beta-Ag2Te [P21/c], element: Ag, temperature: 600, vacancies: 0; PET-MAD corrected by r²SCAN+rVV10, by classical dynamics; base-10 logarithm of the tracer self-diffusion coefficient of silver at 600 K with no defects introduced (value or upper bound): -4.78 log₁₀ of cm²/s; activation energy for Ag diffusion in the perfect crystal from MD with a DFT-corrected potential: 0.14 eV
cubic Ag₃PO₄, element: Ag, temperature: 600, vacancies: 0; PET-MAD corrected by r²SCAN, by classical dynamics (remark: an upper limit); base-10 logarithm of the tracer self-diffusion coefficient of silver at 600 K with no defects introduced (value or upper bound): -8.20 log₁₀ of cm²/s; base-10 logarithm of the silver ion conductivity (or its upper limit) in the pristine crystal at 600 K from molecular dynamics using a DFT-corrected interatomic potential: -2.74 S/cm
Ag2 O2 S1 [P2₁3], element: Ag, temperature: 600, vacancies: 0; PET-MAD corrected by r²SCAN, by classical dynamics (remark: from simulated cells that differ widely); base-10 logarithm of the tracer self-diffusion coefficient of silver at 600 K with no defects introduced (value or upper bound): -6.13 log₁₀ of cm²/s; base-10 logarithm of the silver ion conductivity (or its upper limit) in the pristine crystal at 600 K from molecular dynamics using a DFT-corrected interatomic potential: -1.08 S/cm
Ag10 O13 Si4 [P1̄]; PET-MAD corrected by r²SCAN, by classical dynamics (remark: an upper limit); base-10 logarithm of the tracer self-diffusion coefficient of silver at 600 K with no defects introduced (value or upper bound): -8.09 log₁₀ of cm²/s; base-10 logarithm of the silver ion conductivity (or its upper limit) in the pristine crystal at 600 K from molecular dynamics using a DFT-corrected interatomic potential: -2.69 S/cm
Ag2S [Cmcm], element: Ag, temperature: 600, vacancies: 0; PET-MAD corrected by r²SCAN, by classical dynamics; base-10 logarithm of the tracer self-diffusion coefficient of silver at 600 K with no defects introduced (value or upper bound): -4.76 log₁₀ of cm²/s; base-10 logarithm of the silver ion conductivity (or its upper limit) in the pristine crystal at 600 K from molecular dynamics using a DFT-corrected interatomic potential: 0.49 S/cm